At the PBEsol level, HgZn3Te4 (space group Cm) shows a formation energy of -0.3 eV per atom.
At the PET-OMat-S (machine-learned potential) level, Ba4Ca2FeRuSe12 (space group C2/m) shows a formation energy of -1.1 eV per atom.